Computed values

tetragonal CaScSe$_2$ (P4/nmm); r²SCAN (remark: metallic, and in good metals electrons carry most of the heat); K/G 1.55; P-wave velocity V$_P$ 5.28 km s⁻¹; transverse acoustic velocity 3.11 km s⁻¹; average sound speed v$_{avg}$ 3.45 km s⁻¹; Debye temperature 361 K; minimum lattice thermal conductivity 0.79 W/m-K